Simulation summary

According to LAK on r2SCAN geometries, an O atom (bonded to 1 In, 1 Ga and 1 Zn; 3.05 Å from the defect) at an O vacancy (charge 0; the missing O was bonded to 2 In and 2 Zn; nearest metals Zn at 1.5 Å, Zn at 1.9 Å, In at 1.9 Å, In at 2.4 Å and Ga at 3.5 Å) in InGaZnO4 quenched into the amorphous state at 270 K ps⁻¹ (remark: such values missed their lab check; a learned potential made the glass) has a ¹⁷O quadrupolar coupling constant C_Q of 4.45 MHz.